First-principles data

When Zr2Ir2Sn (space group P4/mbm) is calculated with DFT-r2SCAN, the nearest neighbours (Zr–Ir) is 2.75 Å and the nearest neighbours (Ir–Sn) is 3.02 Å. We ran DFT-r2SCAN on Ag5CuF8 (space group I-4) and found that its electron mass (in the ab plane) is 12 m_e and its electron mass (along c) is 14 m_e. We ran r²SCAN+U shifted to the HSE06 gap on monoclinic NiZnEu2O6 (space group P21/c, no. 14) and found that its refractive index at 589 nm (along b) is 2.79, its refractive index at 589 nm (at 10° from a) is 2.81 and its refractive index at 589 nm (at 46° from c) is 2.87. We ran DFT-r2SCAN on orthorhombic Ni7Ca2P4 (space group Pmn21, no. 31) and found that its states at the Fermi level per eV per atom of its element (Ca 3d) is 0.28, its states at the Fermi level per eV per atom of its element (Ni 3d) is 0.65 and its states at the Fermi level per eV per atom of its element (P 3p) is 0.38.